rigid-ion Morse (force field) predicts that the barium calcium titanium oxide BaCaTi2O6 [P4mm, no. 99] (remark: doubtful) has a bulk modulus of 168 GPa.

PET-OMAD-S (machine-learned potential) predicts that Ga2CS [P3m1] (+2% biaxial strain in the (0001) plane) has a lowest optical phonon at the zone centre (negative if imaginary) of 103.9 cm⁻¹.

PBE+D3(BJ) predicts that chromium(II) bromide [P-1, no. 2] (-0.5% biaxial strain in the (001) plane) has a largest spin moment on one atom of 3.380 μB, an energy relative to the unstrained cell of 0.344 meV/atom and a mean in-plane stress, positive in tension of -0.292 GPa.

MS2 predicts that the zirconium molybdenum nitride ZrMoN2 [P-3m1, no. 164] (P-3m1 order with 8% unlike pairs) (remark: doubtful: it includes the strain energy of another functional's geometry) has an energy relative to the P3m1 order of 15.39 meV/atom.

PBE+D3(BJ) gives MoSSe [P-6m2, no. 187] (+1.5% biaxial strain in the (0001) plane, other dimensions held) a mean distance to the nearest neighbour of 2.474 Å, a shortest distance from Mo to its first shell of neighbours of 2.426 Å and a longest distance from Mo to its first shell of neighbours of 2.523 Å.

PET-OMat-S (machine-learned potential) predicts that SnPb2Si3Ge6 [P31m] (-0.8% biaxial strain in the (0001) plane) (remark: without LO-TO splitting) has a top optical phonon of 336 cm-1.

PBE+D3(BJ) gives the tin cadmium oxide Sn5CdO6 [Pmm2, no. 25] (on the lattice of Sn5ZnO6) a mean distance to the nearest neighbour of 2.205 Å and a mean distance from the Cd site to its 4 nearest neighbours of 2.299 Å.

PET-OMat-S (machine-learned potential) gives CuNb [Pm-3m] (remark: without LO-TO splitting) a top optical phonon of 165 cm-1.

optB88-vdW gives the titanium molybdenum selenide TiMo3Se8 [P-6m2, no. 187] a volume of 21.9 Å³/atom.

MACE-MPA-0 (machine-learned potential) predicts that the zirconium molybdenum telluride ZrMoTe4 [P2/m, no. 10] (remark: doubtful: it includes the strain energy of another functional's geometry) has an energy of formation of -0.50 eV/atom.

DFT (LDA) gives cupric oxide [Cmce, no. 64] (remark: doubtful: it includes the strain energy of another functional's geometry) an energy relative to the P4/nmm structure of -38.92 meV/atom.

PBE+D3(BJ) gives TiReS2Se2 [P-6m2, no. 187] a density of 6.588 g/cm³, a mean distance to the nearest neighbour of 2.467 Å, a lattice constant a of 3.329 Å, a lattice constant c of 11.98 Å and a mean distance from the Ti site to its 6 nearest neighbours of 2.530 Å.

PET-OMat-S (machine-learned potential) gives TiTaAl2 [P4/mmm] a lowest optical phonon at the zone centre (negative if imaginary) of 128.1 cm⁻¹.

PW91 gives InGaAl2P4 [P-4m2] a calculated smallest direct gap of 1.640 eV.

rev-vdW-DF2 predicts that Ge4S2SeTe [Pm, no. 6] (+1% biaxial strain in the (001) plane) has a calculated smallest direct gap of 0.698 eV.

DFT-PBE gives the hafnium tantalum niobium carbide HfTaNbC3 [P3m1, no. 156] a volume of 11.6 Å³/atom.